DFT results

Crystal; Space group; Case; Method; Remark; Maximum zone-center phonon frequency (no LO-TO splitting) [1/cm]
AgTi; Pmma; +1.2% biaxial strain in the (010) plane; EAM (force field); without LO-TO splitting; 231
elpasolite CuKCs2F6; -; -2.4% biaxial strain in the (111) plane, other dimensions held; DFT-HSE06; without LO-TO splitting; 512
Cu2SrBaSi2; P-3m1; -; MACE-MPA-0 (machine-learned potential); without LO-TO splitting; 212
SnPtZnLi; F-43m; -; DFT-PBEsol; without LO-TO splitting; 329